Compound & Symmetry & Theory & Remark & Result & observed \\
\hline
Zr$_5$Zn$_3$In & P6$_3$/mcm & r²SCAN & - & modulus of the indium nuclear quadrupole coupling e²Qq/h 81.4 MHz; highest ν$_{NQR}$(In) 13.6 MHz & - \\
CaGeO3 & P-1 & r2SCAN shifted to the HSE06 gap & - & 589 nm refractive index along an indicatrix axis inclined at 50° to b 1.75; index of refraction at 589 nm for light polarized 40° from the c-axis 1.76; principal refractive index at 589 nm (32° from a) 1.77 & - \\
ZnNb$_6$Te$_8$ & P$\bar{3}$ & r²SCAN & - & occupation n_5p per Te atom 4.2; occupied Te 5p band centre relative to E$_F$ -3.58 eV & - \\
YPtAg & P-1 & r²SCAN & - & imaginary part of the interband dielectric function at 0.5 eV 50; imaginary part of the interband dielectric function at 0.75 eV 35; imaginary part of the interband dielectric function at 1 eV 30; imaginary part of the interband dielectric function at 1.25 eV 25; imaginary part of the interband dielectric function at 1.5 eV 18; imaginary part of the interband dielectric function at 2 eV 12 & - \\
Ca$_2$Ru$_2$Zn & Immm & r²SCAN & - & electric field gradient V$_{zz}$ at Ca -2.92 ×10²¹ V/m²; asymmetry parameter of the electric field gradient at Ca 0.65; modulus of the calcium nuclear quadrupole coupling e²Qq/h 2.88 MHz; highest ν$_{NQR}$(Ca) 0.589 MHz; electric field gradient V$_{zz}$ at Ru 19.9 ×10²¹ V/m²; asymmetry parameter of the electric field gradient at Ru 0.05 & - \\
ordered Ga$_{1.75}$Al$_{0.25}$O$_3$ & P$\bar{1}$ & r²SCAN & - & occupation n_4s per Ga atom 0.5; VBM-referenced center of mass of the occupied Ga 4s partial DOS -5.72 eV; occupation n_4p per Ga atom 0.7; VBM-referenced center of mass of the occupied Ga 4p partial DOS -3.50 eV; occupation n_3p per Al atom 0.6; VBM-referenced center of mass of the occupied Al 3p partial DOS -3.56 eV & - \\
Ba$_4$Ag$_3$ & R$\bar{3}$m & r²SCAN & - & avg. Bader charge (Ba) 1.04 e; avg. Bader charge (Ag) -1.39 e & - \\
Pa3Ni4Si4 & Immm & r²SCAN & - & N(E$_F$) with SOC 0.74 per eV per atom & - \\
CaRhGe & P4/nmm & r²SCAN & metallic, and in good metals electrons carry most of the heat & B/G 1.59; longitudinal sound velocity 4.82 km s⁻¹; S-wave velocity V$_S$ 2.82 km s⁻¹; average sound velocity 3.12 km s⁻¹; θ$_D$ 342 K; κ$_{min}$ 0.78 W/(m·K) & - \\
Sr$_2$IrPdN & P4/mmm & r²SCAN & - & modulus of the nitrogen nuclear quadrupole coupling e²Qq/h 2.27 MHz; highest ν$_{NQR}$(N) 1.70 MHz & - \\
AlB2-type YB2 & P6/mmm & r²SCAN & - & G 158 GPa; Young modulus 360 GPa; Poisson's ratio 0.14; ρ$_{calc}$ 5.04 g/cm^3; bulk modulus B 167 GPa; universal anisotropy 0.02 & density = 5.07 g/cm³ (AlB2 type, calculated from lattice constants, X-ray density) \\
Tl$_4$La$_3$PuS$_8$ & R$\bar{3}$m & r2SCAN+rVV10 & - & net spin moment 0.00 μ_B/atom & - \\
La2MnGa10 & I4/mmm & r²SCAN & - & volume per atom 19.5 Å³ per atom & - \\
C$_2$H$_8$CaO$_6$P$_2$ & C2/c & HSE & - & calculated bandgap 7.36 eV & - \\
Cu3SbS4 & Pmn21 & HSE06 with spin–orbit coupling & - & m$_e$* (lightest direction) 0.13 m_e; electron effective mass along the heaviest direction 0.15 m_e; electron density-of-states effective mass 0.12 m_e; 300 K effective density of conduction-band states N$_C$ 1.1e+18 cm⁻³; effective hole mass 1.1 m_e; smallest eigenvalue of the hole effective mass tensor 0.89 m_e & - \\
B1 TlCl & - & r2SCAN+rVV10 & - & rate of change of the band gap with pressure -159 meV/GPa; calculated ∂E$_g$/∂(ln V) 3.94 eV; calculated derivative of the smallest direct gap with respect to ln V 3.94 eV; bulk modulus B 24.8 GPa & TlCl (cubic, Pm-3m): bulk modulus = 23.56 GPa \\